First-principles data

* Al₅Zn₃Sr₂ [P4̄m2]: HSEsol calculated electronic band gap 0.0 eV
* SnClI [Pnma], -0.5% uniaxial strain along [010]: HSE06@PBE calculated electronic band gap 3.1 eV
* MgIn2Se2Te2 [C2], -1.2% biaxial strain in the (001) plane: evGW0@r2SCAN calculated electronic band gap 2.3 eV
* AlV₂ [I4/mcm]: hybrid DFT (HSE06) calculated electronic band gap 0.0 eV
* Al₄CuCo₂Rh [R3̄m]: OFR2 calculated electronic band gap 0.0 eV
* C₂₂H₂₄S₂ [P1̄], at 1 GPa: SCC-DFTB+LJ (tight binding) calculated electronic band gap 2.8 eV
* TiHf₂S₅Se [P3m1], on the lattice of Hf2SnS5Se: N12-SX calculated electronic band gap 0.9 eV
* K2NiF4-type Ca₂GeO₄, +1.5% biaxial strain in the (001) plane: revTPSS calculated electronic band gap 3.1 eV
* tetragonal CrB, at 10 GPa: hybrid DFT (HSE06) calculated electronic band gap 0.0 eV; vs experimental value: CrB (orthorhombic, Bf type, Cmcm) at ambient pressure: band gap = 0 eV (metallic, no gap)
* Nd₂CN₂O₂ [P3̄m1]: PBEsol+SOC (remark: doubtful: the gap is so narrow that the bands may be crossed or inverted) calculated electronic band gap 0.0 eV
* SnWTi₂ [Cmcm], +0.75% shear strain between [010] and [001]: DFT (PBEsol) calculated electronic band gap 0.0 eV
* Ir₂Mo [P6/mmm], on the lattice of MoNi2: DFT (r2SCAN) calculated electronic band gap 0.0 eV